transition-state theory on r2SCAN+rVV10 predicts that the reaction [C3H4F3S]* + Ru(EtCp)2 → EtCp* + [C3H4F3S]Ru(EtCp) (Ru(EtCp)2 = bis(ethylcyclopentadienyl)ruthenium) at a full inhibitor layer of CF3C2H4SH (bound by CF3C2H4SH → C3H4SF3* + ½ H2; 5.6 per nm²), less one molecule per cell, on pristine (100) surface of TiN (1.78 nm² cell, gas at 10 Pa) (remark: not checked against measurements; from a constrained structure, not a true saddle; the final products' energy is unknown; with estimated vibrations) has a base-10 logarithm of the per-site net rate in s⁻¹ at 150 °C, assuming no competing reactions of -63.3, a base-10 logarithm of the per-site net rate in s⁻¹ at 250 °C, assuming no competing reactions of -51.4 and a base-10 logarithm of the per-site net rate in s⁻¹ at 350 °C, assuming no competing reactions of -43.3.
transition-state theory on optB88-vdW//r2SCAN+rVV10 gives the reaction Ru(EtCp)2 → C14H17Ru* + H* (by C-H scission; Ru(EtCp)2 = bis(ethylcyclopentadienyl)ruthenium) on bare Cu(100) (1.01 nm² cell, gas at 10 Pa) (remark: r2SCAN+rVV10 missed its lab check on sticking probabilities; assumes that the H is carried off; crowded by its periodic images) a base-10 logarithm of the per-site net rate in s⁻¹ at 150 °C, assuming no competing reactions of -0.6, a base-10 logarithm of the per-site net rate in s⁻¹ at 250 °C, assuming no competing reactions of -0.6, a base-10 logarithm of the per-site net rate in s⁻¹ at 350 °C, assuming no competing reactions of -0.6 and a base-10 logarithm of the per-site net rate in s⁻¹ at 450 °C, assuming no competing reactions of -0.6.
transition-state theory on optB88-vdW//r2SCAN+rVV10 gives the reaction O-H* + HfCp(OMe)3 → O-Hf(C5H5)(OMe)2* + MeOH (HfCp(OMe)3 = (cyclopentadienyl)trimethoxohafnium) at a full inhibitor layer of acetic acid (bound by AcOH + OH* → C2H3O2* + H2O; 6.7 per nm²), less one molecule per cell, on non-crystalline HfO₂ with 6.7 surface OH groups per square nanometer (1.19 nm² cell, gas at 10 Pa) (remark: not checked against measurements; a spectator ligand has slipped on or left its metal; an unconfirmed saddle; one patch of a glass that a learned potential made; other bonds change too; with estimated vibrations) a base-10 logarithm of the per-site net rate in s⁻¹ at 150 °C, assuming no competing reactions of -4.3, a base-10 logarithm of the per-site net rate in s⁻¹ at 250 °C, assuming no competing reactions of -4.9 and a base-10 logarithm of the per-site net rate in s⁻¹ at 350 °C, assuming no competing reactions of -5.3.
transition-state theory on optB88-vdW//r2SCAN+rVV10 gives the reaction [C4H9S]* + LaCp3 → C5H5* + [C4H9S]La(C5H5)2 (LaCp3 = tris(cyclopentadienyl)lanthanum) at a full inhibitor layer of butanethiol (bound by BuSH → C4H9S* + ½ H2; 6.1 per nm²), less one molecule per cell, on bare W(110) (1.48 nm² cell, gas at 10 Pa) (remark: not checked against measurements; from a constrained structure, not a true saddle; the final products' energy is unknown; the reference layer relaxed to a lower form; with estimated vibrations) a base-10 logarithm of the per-site net rate in s⁻¹ at 150 °C, assuming no competing reactions of -48.7, a base-10 logarithm of the per-site net rate in s⁻¹ at 250 °C, assuming no competing reactions of -39.9 and a base-10 logarithm of the per-site net rate in s⁻¹ at 350 °C, assuming no competing reactions of -33.9.
transition-state theory on r2SCAN+rVV10 gives the reaction CCTBA → Co2(CO)5(C6H10)* + CO (CCTBA = dicobalt hexacarbonyl tert-butylacetylene) on amorphous SiO₂ with a methylated surface, used as a model of SiOCH, having 2.8 Si-CH₃ and 1.4 OH per square nanometer (1.45 nm² cell, gas at 10 Pa) (remark: this method missed its lab check on sticking probabilities; from a constrained structure, not a true saddle; one patch of a glass that a learned potential made; the slab may have a lower form; with estimated vibrations) a base-10 logarithm of the per-site net rate in s⁻¹ at 150 °C, assuming no competing reactions of -14.9, a base-10 logarithm of the per-site net rate in s⁻¹ at 250 °C, assuming no competing reactions of -12.7, a base-10 logarithm of the per-site net rate in s⁻¹ at 350 °C, assuming no competing reactions of -11.1 and a base-10 logarithm of the per-site net rate in s⁻¹ at 450 °C, assuming no competing reactions of -10.0.